DFT results

We ran HSE06 on r²SCAN geometries on an O atom (bonded to 2 In and 1 Zn; 3.92 Å from the defect) at an O vacancy holding one H (charge +1; as H on metal; the missing O was bonded to 2 In, 1 Ga and 1 Zn; nearest metals Ga at 1.8 Å, Zn at 2.0 Å, In at 2.5 Å, In at 3.1 Å and In at 3.7 Å) in low-density non-crystalline InGaZnO4 (mass density 5.24 g/cm³) (remark: such values missed their lab check; a learned potential made the glass) and found that its ¹⁷O quadrupole coupling constant (C_Q) is 5.36 MHz.
We ran LAK on r²SCAN geometries on an O atom (bonded to 1 In, 1 Ga and 2 Zn; 3.17 Å from the defect) at an O vacancy holding two H (charge 0; as two H on metals; the missing O was bonded to 1 Ga and 3 Zn; nearest metals Zn at 2.0 Å, Zn at 2.1 Å, Ga at 2.6 Å, Zn at 2.8 Å and Zn at 3.3 Å) in amorphous InGaZnO_x (In/Ga/Zn molar ratio 1/3/6) (remark: such values missed their lab check; a learned potential made the glass) and found that its ¹⁷O quadrupole coupling constant (C_Q) is -2.87 MHz.
When an O atom (bonded to 2 In, 1 Ga and 1 Zn at 1.92 to 2.19 Å) in amorphous InGaZnO_x (In/Ga/Zn molar ratio 2/2/1) (melt-quench model no. 5, without defects) is calculated with r2SCAN (remark: such values missed their lab check; a learned potential made the glass; the sign means little, as η is near 1), the ¹⁷O quadrupole coupling constant (C_Q) is 1.86 MHz and the electric-field-gradient (EFG) asymmetry η is 0.99.
We ran r²SCAN with semicore states on an O atom (bonded to 3 In at 2.03 to 2.11 Å) in amorphous InGaZnO_x (In/Ga/Zn molar ratio 5/1/3) (melt-quench model no. 4, without defects) (remark: such values missed their lab check; a learned potential made the glass) and found that its ¹⁷O quadrupole coupling constant (C_Q) is 5.86 MHz.
When an O atom (bonded to 2 In and 1 Ga; 2.61 Å from the defect) at an O vacancy holding one H (charge +1; as H on metal; the missing O was bonded to 4 In; nearest metals In at 2.1 Å, In at 2.3 Å, In at 2.3 Å, In at 2.5 Å and Ga at 3.5 Å) in amorphous InGaZnO_x (In/Ga/Zn molar ratio 3/1/2) is calculated with LAK on r²SCAN geometries (remark: such values missed their lab check; a learned potential made the glass), the ¹⁷O quadrupole coupling constant (C_Q) is 5.05 MHz.
When an O atom (of a hydroxyl; neighbours Ga at 2.02 Å (which has 5 O), Ga at 2.06 Å (5 O), Zn at 2.06 Å (5 O); H at 0.985 Å; 0.98 Å from the defect) at interstitial H (charge +1; as a hydroxyl; nearest metals Ga at 2.6 Å, Zn at 2.6 Å, Ga at 2.6 Å, Ga at 2.9 Å and Ga at 3.3 Å) in amorphous In-Ga-Zn oxide (In:Ga:Zn = 2:3:1) is calculated with r2SCAN (remark: such values missed their lab check; a learned potential made the glass), the ¹⁷O quadrupole coupling constant (C_Q) is -5.54 MHz and the electric-field-gradient (EFG) asymmetry η is 0.29.
When an O atom (bonded to 4 In; 2.62 Å from the defect) at an O vacancy (charge 0; the missing O was bonded to 4 In; nearest metals In at 1.5 Å, In at 2.1 Å, In at 2.2 Å, In at 2.6 Å and Zn at 3.7 Å) in amorphous In-Ga-Zn oxide (In:Ga:Zn = 5:1:6) is calculated with HSE06 on r²SCAN geometries (remark: such values missed their lab check; a learned potential made the glass), the ¹⁷O quadrupole coupling constant (C_Q) is 3.13 MHz.
We ran LAK on r²SCAN geometries on an O atom (bonded to 3 Ga; 2.56 Å from the defect) at an O vacancy holding one H (charge -1; as H on metal; the missing O was bonded to 3 Ga; nearest metals Ga at 1.9 Å, Ga at 2.0 Å, Ga at 2.6 Å, Ga at 3.2 Å and Ga at 3.4 Å) in amorphous In-Ga mixed oxide with a molar In-to-Ga ratio of 1:5 (remark: such values missed their lab check; a learned potential made the glass; metals trap two of the electrons, and in HSE06 such forms are almost never as stable as charge +1) and found that its ¹⁷O quadrupole coupling constant (C_Q) is 4.56 MHz.
We ran HSE06 on r²SCAN geometries on an O atom (bonded to 3 Ga at 1.86 to 1.97 Å) in amorphous Ga2O3 (defect-free, quenched sample 3) (remark: such values missed their lab check; a learned potential made the glass) and found that its ¹⁷O quadrupole coupling constant (C_Q) is 6.11 MHz.
When an O atom (bonded to 3 In and 1 Ga; 3.98 Å from the defect) at interstitial H (charge -1; as H on metal; nearest metals In at 1.8 Å, In at 1.9 Å, Ga at 3.1 Å, In at 3.2 Å and In at 3.4 Å) in amorphous In-Ga mixed oxide with a molar In-to-Ga ratio of 3:1 is calculated with HSE06 on r²SCAN geometries (remark: such values missed their lab check; a learned potential made the glass; usually not the lowest form at this charge; includes a lasting rearrangement of the glass), the ¹⁷O quadrupole coupling constant (C_Q) is -2.68 MHz.
When an O atom (bonded to 3 In; 3.13 Å from the defect) at interstitial H (charge -1; as a hydroxyl; nearest metals In at 2.6 Å, In at 2.7 Å, In at 2.8 Å, In at 2.9 Å and In at 3.0 Å) in a-In2O3 is calculated with HSE06 on r²SCAN geometries (remark: such values missed their lab check; a learned potential made the glass; metals trap two of the electrons, and in HSE06 such forms are almost never as stable as charge +1; includes a lasting rearrangement of the glass), the ¹⁷O quadrupole coupling constant (C_Q) is 4.23 MHz.
We ran LAK on r²SCAN geometries on an O atom (bonded to 4 In at 2.12 to 2.27 Å) in amorphous In-Zn mixed oxide with a molar In-to-Zn ratio of 5:1 (melt-quench model no. 2, without defects) (remark: such values missed their lab check; a learned potential made the glass) and found that its ¹⁷O quadrupole coupling constant (C_Q) is -1.94 MHz.
We ran LAK on r²SCAN geometries on an O atom (bonded to 4 Zn; 3.93 Å from the defect) at an O vacancy holding two H (charge +2; as one H on metal and a hydroxyl; the missing O was bonded to 1 In and 3 Zn; nearest metals Zn at 1.9 Å, Zn at 2.0 Å, Zn at 2.4 Å, In at 2.6 Å and Ga at 3.1 Å) in amorphous InGaZnO_x (In/Ga/Zn molar ratio 1/1/4) (remark: such values missed their lab check; a learned potential made the glass) and found that its ¹⁷O quadrupole coupling constant (C_Q) is 2.59 MHz.
When an O atom (bonded to 1 Ga and 3 Zn; to 1 Ga and 2 Zn without the defect; 2.78 Å from the defect) at interstitial H (charge +1; as a hydroxyl; nearest metals Zn at 2.4 Å, Zn at 2.4 Å, Zn at 2.5 Å, Ga at 2.6 Å and Ga at 2.7 Å) in amorphous Ga-Zn mixed oxide with a molar Ga-to-Zn ratio of 1:1 is calculated with LAK on r²SCAN geometries (remark: such values missed their lab check; a learned potential made the glass; includes a lasting rearrangement of the glass; the sign means little, as η is near 1), the ¹⁷O quadrupole coupling constant (C_Q) is -3.40 MHz.
When an O atom (bonded to 3 Ga; 3.14 Å from the defect) at an O vacancy (charge +2; the missing O was bonded to 1 In and 2 Ga; nearest metals Ga at 1.7 Å, Ga at 2.1 Å, In at 2.8 Å, Zn at 3.0 Å and Ga at 3.4 Å) in amorphous InGaZnO_x (In/Ga/Zn molar ratio 1/4/1) is calculated with r2SCAN (remark: such values missed their lab check; a learned potential made the glass), the ¹⁷O quadrupole coupling constant (C_Q) is 3.88 MHz and the electric-field-gradient (EFG) asymmetry η is 0.51.
We ran LAK on r²SCAN geometries on an O atom (bonded to 1 In, 1 Ga and 1 Zn; 3.57 Å from the defect) at an O vacancy (charge +2; the missing O was bonded to 1 In, 1 Ga and 1 Zn; nearest metals Zn at 2.2 Å, In at 2.2 Å, Ga at 2.3 Å, Zn at 3.3 Å and In at 3.4 Å) in amorphous In-Ga-Zn oxide (In:Ga:Zn = 4:2:3) (remark: such values missed their lab check; a learned potential made the glass) and found that its ¹⁷O quadrupole coupling constant (C_Q) is 2.53 MHz.
When an O atom (bonded to 1 In and 2 Ga at 1.85 to 2.13 Å) in amorphous InGaZnO_x (In/Ga/Zn molar ratio 1/2/1) (melt-quench model no. 3, without defects) is calculated with r²SCAN with semicore states (remark: such values missed their lab check; a learned potential made the glass), the ¹⁷O quadrupole coupling constant (C_Q) is 4.38 MHz.
We ran LAK on r²SCAN geometries on an O atom (bonded to 3 Ga at 1.87 to 1.97 Å) in amorphous Ga-Zn mixed oxide with a molar Ga-to-Zn ratio of 5:1 (melt-quench model no. 2, without defects) (remark: such values missed their lab check; a learned potential made the glass) and found that its ¹⁷O quadrupole coupling constant (C_Q) is 5.98 MHz.
When an O atom (bonded to 2 In and 1 Ga; to 2 In and 2 Ga without the defect; 2.58 Å from the defect) at an O vacancy (charge +2; the missing O was bonded to 2 In and 2 Ga; nearest metals Ga at 2.2 Å, In at 2.6 Å, In at 2.7 Å, Ga at 2.7 Å and Ga at 3.4 Å) in amorphous In-Ga mixed oxide with a molar In-to-Ga ratio of 2:1 is calculated with HSE06 on r²SCAN geometries (remark: such values missed their lab check; a learned potential made the glass; the sign means little, as η is near 1), the ¹⁷O quadrupole coupling constant (C_Q) is 4.35 MHz.
We ran r2SCAN on an O atom (bonded to 4 Zn; to 5 Zn without the defect; 2.97 Å from the defect) at an O vacancy (charge 0; the missing O was bonded to 4 Zn; nearest metals Zn at 1.5 Å, Zn at 1.7 Å, Zn at 2.0 Å, Zn at 2.1 Å and Zn at 2.8 Å) in amorphous Ga-Zn oxide (Ga:Zn = 1:5) (remark: such values missed their lab check; a learned potential made the glass) and found that its ¹⁷O quadrupole coupling constant (C_Q) is -2.45 MHz and its electric-field-gradient (EFG) asymmetry η is 0.59.
We ran HSE06 on r²SCAN geometries on an O atom (bonded to 3 In and 1 Ga; 2.90 Å from the defect) at an O vacancy holding one H (charge +1; as H on metal; the missing O was bonded to 2 In and 1 Ga; nearest metals In at 2.1 Å, In at 2.1 Å, Ga at 2.8 Å, Zn at 3.7 Å and Ga at 3.9 Å) in amorphous In-Ga-Zn oxide (In:Ga:Zn = 2:1:1) (remark: such values missed their lab check; a learned potential made the glass; includes a lasting rearrangement of the glass) and found that its ¹⁷O quadrupole coupling constant (C_Q) is -2.04 MHz.
When an O atom (bonded to 1 In, 1 Ga and 2 Zn; 3.70 Å from the defect) at interstitial H (charge +1; as a hydroxyl; nearest metals Ga at 2.4 Å, Zn at 2.6 Å, Zn at 2.8 Å, Ga at 2.8 Å and In at 3.0 Å) in amorphous InGaZnO_x (In/Ga/Zn molar ratio 1/1/2) is calculated with LAK on r²SCAN geometries (remark: such values missed their lab check; a learned potential made the glass), the ¹⁷O quadrupole coupling constant (C_Q) is 3.99 MHz.
We ran r2SCAN on an O atom (bonded to 3 In and 1 Zn; 2.72 Å from the defect) at interstitial H (charge -1; as H on metal; nearest metals Zn at 1.7 Å, Zn at 1.8 Å, In at 2.2 Å, Zn at 3.3 Å and Zn at 3.3 Å) in amorphous In-Zn mixed oxide with a molar In-to-Zn ratio of 1:1 (remark: such values missed their lab check; a learned potential made the glass; usually not the lowest form at this charge; includes a lasting rearrangement of the glass; the sign means little, as η is near 1) and found that its ¹⁷O quadrupole coupling constant (C_Q) is -2.31 MHz and its electric-field-gradient (EFG) asymmetry η is 0.92.
When an O atom (bonded to 1 In, 1 Ga and 1 Zn at 1.86 to 2.03 Å) in amorphous InGaZnO_x (In/Ga/Zn molar ratio 1/3/2) (melt-quench model no. 1, without defects) is calculated with HSE06 on r²SCAN geometries (remark: such values missed their lab check; a learned potential made the glass), the ¹⁷O quadrupole coupling constant (C_Q) is 6.13 MHz.